Simulation summary

When the monoclinic La2AlRuO6(21-1) surface (P2_1/c, monoclinic) is calculated with DFT (r2SCAN), the ionization potential is 4.32 eV.